Simulation summary

Ba$_2$SbBr (R-3m) was studied in rSCAN, where its cell volume per atom equals 42.7 Å^3/atom.
AuHfB$_4$ (P6/mmm) was studied in DFT-HSE06, where its cell volume per atom equals 10.3 Å^3/atom.
Within MGGAC, Ni$_2$Fe$_3$ (P4/mmm) is found to have a calculated band gap of 0.00 eV.
Hg$_3$BeS$_4$ (P-43m) (at 1 GPa) was studied in DFT-r2SCAN, where its electron effective mass equals 0.12 mₑ.
Cs$_2$N$_3$I (P4/mbm) was studied in SevenNet-0 (machine-learned potential), where its cell volume per atom equals 32.6 Å^3/atom.
Ni$_5$Co$_4$Cu$_3$ (Pmm2) (at 10 GPa) was studied in DFT-r2SCAN, where its cell volume per atom equals 10.4 Å^3/atom.
Within GAM, Rh$_4$AgPt$_2$Ru (R-3m) is found to have a DOS near E$_F$ (about ±0.2 eV) of 1.256 states/eV per atom, an electron spin polarization in an energy window around E$_F$ of -17.87 % and a largest on-site spin moment of 1.822 Bohr magnetons.
Pt$_8$Nb$_3$Ta (Immm) was studied in DFT-r2SCAN, where its a-axis lattice constant equals 4.805 Å, its unit-cell parameter b equals 8.428 Å, its cell parameter along the c axis equals 9.610 Å, its volumetric mass density equals 17.24 g cm⁻³ and its mean nearest-neighbour distance equals 2.745 Å.